Calculated properties

When SiO2 (#155) is calculated with DFT (PBEsol), the density is 2.06 g/cm^3 and the E_hull (compound itself excluded from the hull) is 26 meV atom⁻¹. In the lab, SiO2 (α) shows a density of 2.6 g/cm³.
When Mn2K3O8 (#166) is calculated with DFT (PBEsol), the density is 2.96 g/cm^3, the E_hull (compound itself excluded from the hull) is -29 meV atom⁻¹ and the density of states at the Fermi level is 0.54 per eV per atom.
We ran r²SCAN+rVV10 on Tl3InSe4 (I-42m) and found that its density is 7.72 g/cm^3, its E_hull (compound itself excluded from the hull) is 1 meV atom⁻¹ and its crystal binding energy relative to isolated atoms is 3.08 eV/atom.
We ran r2SCAN meta-GGA on Be4KAs3 (#123) and found that its density is 3.58 g/cm^3, its E_hull (compound itself excluded from the hull) is -34 meV atom⁻¹ and its crystal binding energy relative to isolated atoms is 3.44 eV/atom.